## Rb2LiCuMg2Te4 (space group C222)
hybrid DFT (HSE06) results
theoretical smallest direct gap: 3.05 eV
theoretical band gap including spin-orbit coupling: 2.80 eV

## Li2W5S12 (space group P2)
hybrid DFT (HSE06) results
theoretical smallest direct gap: 2.02 eV

## Y2CrO6 (space group P21/m)
DFT (r2SCAN) results
theoretical smallest direct gap: 2.21 eV

## TlBiMoO5 (space group P-1)
DFT (r2SCAN) results
theoretical smallest direct gap: 3.22 eV